First-principles data

r²SCAN gives Pd2AgBi [Fm-3m] a shear modulus of 24.2 GPa, a Young's modulus of 67.9 GPa, a Poisson ratio of 0.41, a density of 12.1 g/cm³, a hydrostatic bulk modulus of 120 GPa and a universal anisotropy index of 4.2.
r²SCAN predicts that hexagonal Ni2RhZn3Zr3 [P-62m] has a shear modulus of 46.3 GPa, a Young's modulus of 126 GPa, a Poisson ratio of 0.36, a density of 8.06 g/cm³, a hydrostatic bulk modulus of 143 GPa and a universal anisotropy index of 0.70.
r²SCAN predicts that monoclinic Co2In3Y2 [C2/m] has a shear modulus of 37.9 GPa, a Young's modulus of 97.2 GPa, a Poisson ratio of 0.28, a density of 7.18 g/cm³, a hydrostatic bulk modulus of 73.2 GPa and a universal anisotropy index of 0.42.
r²SCAN gives monoclinic Ga2(HPO3)3·4H2O [P21] a shear modulus of 18.4 GPa, a Young's modulus of 45.7 GPa, a Poisson ratio of 0.24, a density of 2.57 g/cm³, a hydrostatic bulk modulus of 26.3 GPa and a universal anisotropy index of 2.8.
r2SCAN+rVV10 gives monoclinic IO2 [P21/c] a shear modulus of 21.7 GPa, a Young's modulus of 52.8 GPa, a Poisson ratio of 0.22, a density of 5.56 g/cm³, a hydrostatic bulk modulus of 30.7 GPa and a universal anisotropy index of 0.61. Measurements on IO2 (P21/c) find a density of 4.97 g/cm³.
r2SCAN+U+rVV10 predicts that monoclinic Cl3CrCs [C2/c] has a shear modulus of 9.4 GPa, a Young's modulus of 24.2 GPa, a Poisson ratio of 0.29, a density of 3.53 g/cm³, a hydrostatic bulk modulus of 19.3 GPa and a universal anisotropy index of 1.5.
r²SCAN gives Ta3S4 [P63/m] a shear modulus of 57.2 GPa, a Young's modulus of 145 GPa, a Poisson ratio of 0.26, a density of 8.30 g/cm³, a hydrostatic bulk modulus of 97.7 GPa and a universal anisotropy index of 0.55.
r²SCAN gives Nb2CuSi2 [C2/m] a shear modulus of 100 GPa, a Young's modulus of 258 GPa, a Poisson ratio of 0.28, a density of 7.00 g/cm³, a hydrostatic bulk modulus of 197 GPa and a universal anisotropy index of 0.21.
r²SCAN gives Sr2Au3Al [Pmm2] a shear modulus of 18.5 GPa, a Young's modulus of 50.0 GPa, a Poisson ratio of 0.35, a density of 8.59 g/cm³, a hydrostatic bulk modulus of 49.8 GPa and a universal anisotropy index of 0.60.
r²SCAN predicts that tetragonal Ir2NbZn [I4/mmm] has a shear modulus of 101 GPa, a Young's modulus of 270 GPa, a Poisson ratio of 0.33, a density of 15.2 g/cm³, a hydrostatic bulk modulus of 261 GPa and a universal anisotropy index of 0.95.
r2SCAN+rVV10 predicts that monoclinic C12H10Cl2HgN4O2 [P2/c] has a shear modulus of 8.6 GPa, a Young's modulus of 22.3 GPa, a Poisson ratio of 0.29, a density of 2.47 g/cm³, a hydrostatic bulk modulus of 16.4 GPa and a universal anisotropy index of 2.0.
r²SCAN predicts that orthorhombic Ni3Sc3Zn [Cmcm] has a shear modulus of 37.2 GPa, a Young's modulus of 100 GPa, a Poisson ratio of 0.35, a density of 5.60 g/cm³, a hydrostatic bulk modulus of 112 GPa and a universal anisotropy index of 0.28.
r²SCAN gives hexagonal AlCeH2Ir [P63/mmc] a shear modulus of 39.8 GPa, a Young's modulus of 105 GPa, a Poisson ratio of 0.32, a density of 8.60 g/cm³, a hydrostatic bulk modulus of 89.9 GPa and a universal anisotropy index of 1.2.
r²SCAN predicts that orthorhombic PdZn2Zr [Pmmn] has a shear modulus of 40.7 GPa, a Young's modulus of 110 GPa, a Poisson ratio of 0.35, a density of 8.57 g/cm³, a hydrostatic bulk modulus of 125 GPa and a universal anisotropy index of 3.1.
r²SCAN predicts that hexagonal Co3Pd [P-6m2] has a shear modulus of 86.4 GPa, a Young's modulus of 228 GPa, a Poisson ratio of 0.32, a density of 9.83 g/cm³, a hydrostatic bulk modulus of 207 GPa and a universal anisotropy index of 0.09.
r²SCAN predicts that NiZnGa4 [I4/mcm] has a shear modulus of 39.5 GPa, a Young's modulus of 104 GPa, a Poisson ratio of 0.32, a density of 7.31 g/cm³, a hydrostatic bulk modulus of 96.2 GPa and a universal anisotropy index of 0.55.
r2SCAN+U predicts that triclinic Mn3Ni2O24P6Sb [P1] has a shear modulus of 36.6 GPa, a Young's modulus of 101 GPa, a Poisson ratio of 0.38, a density of 3.73 g/cm³, a hydrostatic bulk modulus of 132 GPa and a universal anisotropy index of 3.2.
r²SCAN gives Pd2CrSe4 [P4122] a shear modulus of 20.7 GPa, a Young's modulus of 57.6 GPa, a Poisson ratio of 0.39, a density of 6.64 g/cm³, a hydrostatic bulk modulus of 88.8 GPa and a universal anisotropy index of 0.03.
r²SCAN predicts that tetragonal AuCuZr2 [P4mm] has a shear modulus of 53.8 GPa, a Young's modulus of 142 GPa, a Poisson ratio of 0.32, a density of 9.85 g/cm³, a hydrostatic bulk modulus of 130 GPa and a universal anisotropy index of 0.34.
r²SCAN predicts that rhombohedral GdO2Y [R-3m] has a shear modulus of 51.3 GPa, a Young's modulus of 133 GPa, a Poisson ratio of 0.30, a density of 6.33 g/cm³, a hydrostatic bulk modulus of 108 GPa and a universal anisotropy index of 0.47.
r2SCAN+rVV10 predicts that monoclinic GeS [P21/m] has a shear modulus of 23.3 GPa, a Young's modulus of 54.7 GPa, a Poisson ratio of 0.17, a density of 4.03 g/cm³, a hydrostatic bulk modulus of 24.7 GPa and a universal anisotropy index of 2.3. In experiments on GeS (alpha-SnS type, Pnma), the bulk modulus is 40.7 GPa. In experiments on GeS (amorphous), the density is 3.31 g/cm³ (freshly precipitated powder).
r²SCAN predicts that SrNi2Al [R-3m] has a shear modulus of 31.0 GPa, a Young's modulus of 81.2 GPa, a Poisson ratio of 0.31, a density of 4.89 g/cm³, a hydrostatic bulk modulus of 67.5 GPa and a universal anisotropy index of 1.5.
r²SCAN predicts that SrAg5Zn2 [Immm] has a shear modulus of 19.1 GPa, a Young's modulus of 52.5 GPa, a Poisson ratio of 0.37, a density of 7.81 g/cm³, a hydrostatic bulk modulus of 66.2 GPa and a universal anisotropy index of 0.86.
r²SCAN predicts that tetragonal CoPd3Ti4 [P4/mmm] has a shear modulus of 54.6 GPa, a Young's modulus of 147 GPa, a Poisson ratio of 0.35, a density of 7.92 g/cm³, a hydrostatic bulk modulus of 157 GPa and a universal anisotropy index of 0.77.